Computed values

formula	space group	system	theory	result
Hf<sub>2</sub>MoAg	P4/mmm	-	r²SCAN	ab-plane ρ × λ 11.22 10⁻¹⁶ Ω m²; c-axis resistivity scaling figure of merit (ρ<sub>0λ</sub>) 10.51 10⁻¹⁶ Ω m²
Ti<sub>2</sub>TaW<sub>5</sub>	C2/m	+1.5% biaxial strain in the (001) plane	PET-OMAD-S (machine-learned potential)	softest optical mode frequency at q = 0 (negative if unstable) 117.4 1/cm